Calculations on a gain peak (mostly the symmetric C-H stretch of CH2 bonded to two C; the higher in wavenumber of 2 such) in the infrared difference spectrum (after less before, reacting groups only, field normal to the surface, 20 cm-1 line width) of the step O-H* + Ir(EtCp)(cod) → O-Ir(cod)* + EtCpH (cod = 1,5-cyclooctadiene) on hydroxylated (101) face of α-cristobalite SiO2 with 4.9 OH nm⁻² present as single silanols (1.6 nm² cell) with r²SCAN+rVV10 (remark: not checked against measurements; the product may have lower forms) yield an increase in IIR per cell, reported as one line of the same peak amplitude of 53 km/mol.